Computed values

Re₂WTi(10-10) surface [#166]
functional: r2SCAN
work function φ: 4.17 eV

CaB₂C₁₆ [#12]
functional: r2SCAN
formation energy: -0.07 eV/atom